Simulation summary

H_i near the Al2O3/InAs(001) interface with In termination, 0.1 Å into the amorphous Al2O3 from interface 2, the lower cation-terminated (001) face of InAs against Al2O3, bonded to 1 O at charge +1, bonded to 1 O at charge -1 by TASK (remark: one site in one model; shallow levels aren't counted; includes a wider rearrangement of the stack) -> stable charge state q for E_F anywhere in the InAs band gap 1 e